Calculated properties

We ran r²SCAN on r²SCAN+rVV10 geometries on a surface Cu atom (bonded to 8 Cu, and to Br of the adsorbate; level with the adsorbate-free surface's top heavy atom; one of 4 alike) beside reacted HBr (split into Br (on Cu) and H (on Cu)) on clean (100) surface of copper (surface coverage 0.99 nm⁻²) (remark: other products may be lower) and found that its Bader charge on Cu in the ground state is 0.10 e and its Bader atomic charge q(Cu) in the core-hole final state, hole charge counted is 0.58 e.